Simulation summary

L12 Al3Lu(111) roughened by 0.5 monolayer of its own atoms on random lattice sites, sample-averaged (N = 2), 120 Å² surface area per cell | r²SCAN + Boltzmann transport (remark: this method missed its lab check on pure metals) | diffuseness 1 - p of electron scattering (share of drift momentum lost, 0 if specular): 0.852 | added resistivity times thickness per surface of a thick film: 18.70 μΩ cm nm
hexagonal close-packed ruthenium (0001) with 4.0 × 10¹⁸ chlorine atoms per m², deposited randomly and annealed, sample-averaged (N = 2), 101 Å² surface area per cell | PBEsol + Boltzmann transport (remark: the same calculation in r2SCAN missed its lab check; the samples are probably one ordered structure) | diffuseness 1 - p of electron scattering (share of drift momentum lost, 0 if specular): 0.410 | added resistivity times thickness per surface of a thick film: 2.95 μΩ cm nm
fcc Rh(100) with 7.8 N atoms per nm², deposited at random and annealed, mean of 2 samples, 116 Å² surface cell | PBEsol + Boltzmann transport (remark: the same calculation in r2SCAN missed its lab check) | diffuseness 1 - p of electron scattering (share of drift momentum lost, 0 if specular): 0.753 | added resistivity times thickness per surface of a thick film: 5.05 μΩ cm nm
clean and atomically smooth fcc Al(100) surface, periodic surface cell of 128 Å² | LAK + Boltzmann transport (remark: the same calculation in r2SCAN missed its lab check) | diffuseness 1 - p of electron scattering (share of drift momentum lost, 0 if specular): 0.069 | added resistivity times thickness per surface of a thick film: 0.80 μΩ cm nm | diffuseness 1 - p of electron scattering (share of drift momentum lost, 0 if specular) (before relaxation): 0.066 | added resistivity times thickness per surface of a thick film (if it were fully diffuse): 11.58 μΩ cm nm
Al-terminated θ-CuAl2(100) with 7.8 O atoms per nm², deposited at random and annealed, mean (n = 2), as-cut d_12 = 1.09 Å from top layer to next (Al) layer, surface cell A = 115 Å² | PBEsol + Boltzmann transport (remark: the same calculation in r2SCAN missed its lab check on pure metals; the bare face reconstructs in this cell) | diffuseness 1 - p of electron scattering (share of drift momentum lost, 0 if specular): 0.822 | added resistivity times thickness per surface of a thick film (averaged over current directions): 11.62 μΩ cm nm | added resistivity times thickness per surface of a thick film (current along [001]): 10.24 μΩ cm nm | added resistivity times thickness per surface of a thick film (current along [010]): 13.00 μΩ cm nm
Al/Ni-terminated Cmmm Ni5Al3(001) with a flat, clean surface, cut with its top layer 1.86 Å above the next (Al/Ni) layer, termination variant 1, primitive surface cell, with the a axis shorter than b | PBEsol + Boltzmann transport (remark: the same calculation in r2SCAN missed its lab check on pure metals) | diffuseness 1 - p of electron scattering (share of drift momentum lost, 0 if specular): 0.293 | added resistivity times thickness per surface of a thick film (averaged over current directions): 8.39 μΩ cm nm | added resistivity times thickness per surface of a thick film (current along [100]): 7.15 μΩ cm nm | added resistivity times thickness per surface of a thick film (current along [010]): 9.63 μΩ cm nm | diffuseness 1 - p of electron scattering (share of drift momentum lost, 0 if specular) (before relaxation): 0.248 | added resistivity times thickness per surface of a thick film (if it were fully diffuse): 28.64 μΩ cm nm
Ru-capped fcc Ir(111) (thin cap, melt-quenched), film areal density 31×10¹⁴ cm⁻², averaged over 2 structural models, A = 102 Å² | r²SCAN + Boltzmann transport (remark: this method missed its lab check; a learned potential made the layer; so thin a layer can crystallize, which makes the result depend on the cell) | diffuseness 1 - p of electron scattering (share of drift momentum lost, 0 if specular): 0.488 | added resistivity times thickness per surface of a thick film: 2.86 μΩ cm nm
CsCl-type OsAl(110) with one adsorbed C atom per cell, 102 Å² surface cell | r²SCAN + Boltzmann transport (remark: this method missed its lab check on pure metals; the bare face reconstructs in this cell) | diffuseness 1 - p of electron scattering (share of drift momentum lost, 0 if specular): 0.652 | added resistivity times thickness per surface of a thick film (averaged over current directions): 7.14 μΩ cm nm | added resistivity times thickness per surface of a thick film (current along [001]): 3.51 μΩ cm nm | added resistivity times thickness per surface of a thick film (current along [1-10]): 10.76 μΩ cm nm | diffuse-scattering cross-section per defect: 7.5 Å² | rise in resistivity times thickness over the clean surface's, scaled to one defect per nm²: 0.82 μΩ cm nm
L12 Al3Li(111) with 16.2 O atoms per nm², deposited at random and annealed, sample-averaged (N = 2), 111 Å² surface area per cell | LAK + Boltzmann transport (remark: the same calculation in r2SCAN missed its lab check on pure metals) | diffuseness 1 - p of electron scattering (share of drift momentum lost, 0 if specular): 0.897 | added resistivity times thickness per surface of a thick film: 13.23 μΩ cm nm
Pd/Si-terminated Fe2P-type Pd2Si(0001) with 8.3 O atoms per nm², deposited at random and annealed, mean of 2 samples, cut with its top layer 1.75 Å above the next (Pd/Si) layer, termination variant 1, 145 Å² surface cell | LAK + Boltzmann transport (remark: the same calculation in r2SCAN missed its lab check on pure metals) | diffuseness 1 - p of electron scattering (share of drift momentum lost, 0 if specular): 0.621 | added resistivity times thickness per surface of a thick film: 29.85 μΩ cm nm
NiAl(110) in the CsCl structure with 4.3 × 10^14 O atoms/cm², deposited at random and then annealed, sample-averaged (N = 2), 93 Å² surface area per cell | LAK + Boltzmann transport (remark: the same calculation in r2SCAN missed its lab check on pure metals) | diffuseness 1 - p of electron scattering (share of drift momentum lost, 0 if specular): 0.840 | added resistivity times thickness per surface of a thick film (averaged over current directions): 11.69 μΩ cm nm | added resistivity times thickness per surface of a thick film (current along [001]): 7.52 μΩ cm nm | added resistivity times thickness per surface of a thick film (current along [1-10]): 15.88 μΩ cm nm
bcc W(110) roughened by a half-monolayer strip of its own atoms between two straight steps, step edges separated by terraces of approximately 12.9 Å, cell area in the surface plane 71 Å² | PBEsol + spin-orbit coupling + Boltzmann transport (remark: the same calculation in r2SCAN missed its lab check) | diffuseness 1 - p of electron scattering (share of drift momentum lost, 0 if specular): 0.535 | added resistivity times thickness per surface of a thick film (averaged over current directions): 8.43 μΩ cm nm | added resistivity times thickness per surface of a thick film (current along [1-1-1], parallel to the steps): 5.90 μΩ cm nm | added resistivity times thickness per surface of a thick film (current along [1-12], across the steps): 10.90 μΩ cm nm
bcc Mo(110) with one adsorbed Mo atom per cell, periodic surface cell of 112 Å² | LAK + Boltzmann transport (remark: the same calculation in r2SCAN missed its lab check) | diffuseness 1 - p of electron scattering (share of drift momentum lost, 0 if specular): 0.432 | added resistivity times thickness per surface of a thick film (averaged over current directions): 4.71 μΩ cm nm | added resistivity times thickness per surface of a thick film (current along [001]): 5.68 μΩ cm nm | added resistivity times thickness per surface of a thick film (current along [1-10]): 3.74 μΩ cm nm | diffuse-scattering cross-section per defect: 38.1 Å² | rise in resistivity times thickness over the clean surface's, scaled to one defect per nm²: 4.14 μΩ cm nm
hcp Ru(11-20) capped with a thin melt-quenched SiOCH layer, film areal density 58×10¹⁴ cm⁻², averaged over 2 structural models, A = 80 Å² | r²SCAN + Boltzmann transport (remark: this method missed its lab check; a learned potential made the layer; some of the deposited atoms didn't stay) | diffuseness 1 - p of electron scattering (share of drift momentum lost, 0 if specular): 0.804 | added resistivity times thickness per surface of a thick film (averaged over current directions): 6.19 μΩ cm nm | added resistivity times thickness per surface of a thick film (current along [0001]): 3.57 μΩ cm nm | added resistivity times thickness per surface of a thick film (current along [1-100]): 8.81 μΩ cm nm
fcc Ir(111) surface with 1 ML of H adsorbed in a (1×1) structure, 1×1 lateral periodicity | PBEsol + Boltzmann transport (remark: the same calculation in r2SCAN missed its lab check; the layer's order was imposed; the layer has no moiré or disorder to scatter from) | diffuseness 1 - p of electron scattering (share of drift momentum lost, 0 if specular): 0.474 | added resistivity times thickness per surface of a thick film: 2.78 μΩ cm nm
CsCl-type IrAl(110) roughened by a compact island of about half a monolayer of its own atoms, 101 Å² surface cell | PBEsol + Boltzmann transport (remark: the same calculation in r2SCAN missed its lab check on pure metals; a wider cell would probably scatter more) | diffuseness 1 - p of electron scattering (share of drift momentum lost, 0 if specular): 0.490 | added resistivity times thickness per surface of a thick film (averaged over current directions): 20.01 μΩ cm nm | added resistivity times thickness per surface of a thick film (current along [001]): 19.37 μΩ cm nm | added resistivity times thickness per surface of a thick film (current along [1-10]): 20.58 μΩ cm nm